Calculated properties

Crystal	Symmetry	Method	Result
Nb₂V₄Zn₃C₃	C2/c, No. 15	r²SCAN	average Bader charge of Nb 1.26 e; average Bader charge of V 1.17 e; average Bader charge of Zn -0.59 e; average Bader charge of C -1.81 e
La6Ni2Ir	P21/c	r²SCAN	average Bader charge of La 0.88 e; average Bader charge of Ni -1.63 e; average Bader charge of Ir -1.98 e
Cs₅OBrCl₂	Immm, No. 71	r2SCAN+rVV10	average Bader charge of Cs 0.81 e; average Bader charge of O -1.47 e; average Bader charge of Br -0.85 e; average Bader charge of Cl -0.86 e
Rb₃Na(BO₃)₂	P-3m1, No. 164	r²SCAN	average Bader charge of Rb 0.87 e; average Bader charge of Na 0.90 e; average Bader charge of B 2.40 e; average Bader charge of O -1.38 e
Mg₄InGa₅	P4/mmm, No. 123	r²SCAN	average Bader charge of Mg 1.52 e; average Bader charge of In 0.13 e; average Bader charge of Ga -1.24 e
Na₃La₃ZrTe₈	R-3m, No. 166	r2SCAN+rVV10	average Bader charge of Na 0.85 e; average Bader charge of La 1.74 e; average Bader charge of Zr 1.88 e; average Bader charge of Te -1.21 e
CoTeSe	P2₁3, No. 198	r²SCAN	average Bader charge of Co 0.40 e; average Bader charge of Te 0.11 e; average Bader charge of Se -0.50 e
Hf₃Rh₂Pd₂	C2/m, No. 12	r²SCAN	average Bader charge of Hf 1.63 e; average Bader charge of Rh -1.38 e; average Bader charge of Pd -1.08 e
Ag₂H₂P₂O₇	Fddd, No. 70	r²SCAN	average Bader charge of Ag 0.76 e; average Bader charge of H 0.67 e; average Bader charge of P 3.87 e; average Bader charge of O -1.51 e
Rb₂TlCrBr₆	P2₁/c, No. 14	r2SCAN+U+rVV10	average Bader charge of Rb 0.86 e; average Bader charge of Tl 0.69 e; average Bader charge of Cr 1.50 e; average Bader charge of Br -0.65 e
MgFe22B6	Fm-3m	r²SCAN	average Bader charge of Mg 1.58 e; average Bader charge of Fe 0.20 e; average Bader charge of B -0.98 e
Rb₃KNp₂Se₆	C2/m, No. 12	r2SCAN+rVV10	average Bader charge of Rb 0.79 e; average Bader charge of K 0.78 e; average Bader charge of Np 1.92 e; average Bader charge of Se -1.17 e
magnesium metaphosphate	C2/c, No. 15	r²SCAN	average Bader charge of Mg 1.79 e; average Bader charge of P 3.89 e; average Bader charge of O -1.60 e
Pt₅InGa	P4/mmm, No. 123	r²SCAN	average Bader charge of Pt -0.41 e; average Bader charge of In 1.18 e; average Bader charge of Ga 0.88 e
CsFe₂PdCl₈	C2/m, No. 12	r2SCAN+U+rVV10	average Bader charge of Cs 0.90 e; average Bader charge of Fe 1.58 e; average Bader charge of Pd 0.61 e; average Bader charge of Cl -0.58 e
CaAgIn₃	I4mm, No. 107	r²SCAN	average Bader charge of Ca 1.43 e; average Bader charge of Ag -0.81 e; average Bader charge of In -0.21 e
Rb₆RuF₁₂	R-3, No. 148	r²SCAN	average Bader charge of Rb 0.91 e; average Bader charge of Ru 2.54 e; average Bader charge of F -0.67 e
CsCoHP₃O₁₀	C2, No. 5	r2SCAN+U	average Bader charge of Cs 0.94 e; average Bader charge of Co 1.92 e; average Bader charge of H 0.67 e; average Bader charge of P 3.88 e; average Bader charge of O -1.52 e
Y₆SiSe₅	C2/m, No. 12	r²SCAN	average Bader charge of Y 1.71 e; average Bader charge of Si -2.36 e; average Bader charge of Se -1.58 e
Co2NiIr2	P-1	r²SCAN	average Bader charge of Co 0.36 e; average Bader charge of Ni 0.10 e; average Bader charge of Ir -0.41 e
Ca₂MnRh₄Sb₃	P-4m2, No. 115	r²SCAN	average Bader charge of Ca 1.44 e; average Bader charge of Mn 0.70 e; average Bader charge of Rh -0.89 e; average Bader charge of Sb 0.00 e
Ti₂N₂F	I4/mmm, No. 139	r²SCAN	average Bader charge of Ti 2.03 e; average Bader charge of N -1.66 e; average Bader charge of F -0.75 e
YScIn₂	Pmmm, No. 47	r²SCAN	average Bader charge of Y 1.30 e; average Bader charge of Sc 1.31 e; average Bader charge of In -1.31 e
SnV₄Te₈	F-43m, No. 216	r2SCAN+rVV10	average Bader charge of Sn 0.71 e; average Bader charge of V 1.15 e; average Bader charge of Te -0.66 e
GdYS₂F₂	P4mm, No. 99	r²SCAN	average Bader charge of Gd 2.08 e; average Bader charge of Y 2.17 e; average Bader charge of S -1.29 e; average Bader charge of F -0.84 e
LaAu2Si	Cmcm	r²SCAN	average Bader charge of La 1.63 e; average Bader charge of Au -0.85 e; average Bader charge of Si 0.07 e
Sr₃RhAg₂	Pnma, No. 62	r²SCAN	average Bader charge of Sr 1.28 e; average Bader charge of Rh -1.36 e; average Bader charge of Ag -1.23 e
CoAuF5	C2/c	r2SCAN+U	average Bader charge of Co 1.62 e; average Bader charge of Au 1.55 e; average Bader charge of F -0.64 e
MoSb₂	C2/m, No. 12	r²SCAN	average Bader charge of Mo 0.34 e; average Bader charge of Sb -0.17 e
La₂CuZnAl₆	P4mm, No. 99	r²SCAN	average Bader charge of La 1.36 e; average Bader charge of Cu -2.18 e; average Bader charge of Zn -1.76 e; average Bader charge of Al 0.21 e
CaCu9Sn2	P4/mbm	r²SCAN	average Bader charge of Ca 1.40 e; average Bader charge of Cu -0.17 e; average Bader charge of Sn 0.08 e
Sr8PtBi5	I-4	r2SCAN+rVV10	average Bader charge of Sr 1.36 e; average Bader charge of Pt -1.66 e; average Bader charge of Bi -1.84 e